Calculated properties

Calculations on Al2Ga2NAs3 [Pm] with PBEsol yield a mean distance from the N site to its 4 nearest neighbours of 2.052 Å.